anatase TiO2 (I41/amd), Al on Ti's site, charge 0, spin 1/2, about Cs symmetry, nucleus: Ti with 6 O at 1.84 to 2.07 Å, 2.07 Å from the atom with the most spin / HSE06 hybrid DFT (remark: a lower, rearranged state exists) / isotropic HFCC of titanium-47: 3.33 MHz / A_dip(⁴⁷Ti) (A∥ = A_iso + 2A_dip): -0.21 MHz / ⁴⁷Ti quadrupolar coupling constant: 18.6 MHz / EFG asymmetry parameter η: 0.07 / net spin within the atom's Voronoi cell: -0.024 electrons / local s-channel spin population (PAW-sphere projection): -0.001 electrons